Simulation summary

| crystal | space group | case | theory | calculated band gap E_g [eV] | measured |
|---|---|---|---|---|---|
| ScCo2 | P63/mmc | - | HSE03 | 0.00 | ScCo2 (MgCu2 type, Fd-3m): band gap = 0 eV (a metal, no gap) |
| Sb4SeTe5 | P2/m | two-dimensional crystal, 1-layer | HSE06+D3(BJ) | 0.91 | - |